Simulation summary

AlRuNiZr (space group F-43m) | DFT-r2SCAN | modulus of rigidity 63.7 GPa | tensile modulus 171 GPa | Poisson coefficient 0.34 | theoretical density 7.77 g/cm³ | bulk modulus 177 GPa | universal anisotropy index A^U 0.78
GeVS2 (space group P6_3/mmc) | DFT-r2SCAN | modulus of rigidity 43.0 GPa | tensile modulus 110 GPa | Poisson coefficient 0.28 | theoretical density 4.45 g/cm³ | bulk modulus 82.4 GPa | universal anisotropy index A^U 1.9